Calculated properties

1. Sr2Te5Cl2 (space group Cmcm), wavelength: 633, thickness: 10: r2SCAN, from the optical spectrum plasma frequency ω_p of the free electrons 6.77 eV
2. IrSbAs (space group No. 14): r2SCAN+rVV10 crystal density 10.88 g cm⁻³, energy of cohesion 4.90 eV atom⁻¹ [observed: density 11.04 g/cm³ (arsenopyrite, 298 K)]
3. PdIBr (space group No. 92): r²SCAN B_0 10 GPa
4. Ta₂In₂CS₂ (space group No. 166): vdW-DF3-opt2 total magnetic moment per atom 0.00 Bohr magnetons per atom